At the LDA level, a sheet of Hf2VSe6 shows a density of electronic states g(E) within roughly 0.4 eV on either side of the Fermi level of 0.446 states/eV per atom, a degree of spin polarisation around EF of 72.60 % and a largest on-site spin moment of 1.211 Bohr magnetons.
At the SevenNet-0 (machine-learned potential) level, Ba₃Zr₂SnO₉ (Cmmm) shows a shear modulus (VRH average) of 85.79 GPa, a VRH Young's modulus of 215.6 GPa and a maximum zone-centre vibrational frequency of the computational cell of 728.7 cm⁻¹.
According to SevenNet-l3i5 (machine-learned potential), LiNbS₃ (R3c) (remark: doubtful: the cell is unstable against strain in DFT) has a C11 of 61.75 GPa, a C12 of 37.70 GPa, a C13 of 30.26 GPa, a C33 of 73.63 GPa and a C44 of -16.34 GPa.
According to HSE06@PBE, the (010) surface plane of orthorhombic PbF₂ (7.7 Å slab) has a calculated bandgap energy of 5.7 eV. When bulk PbF2 (cubic, Fm-3m) is measured, the band gap is 5.0 eV.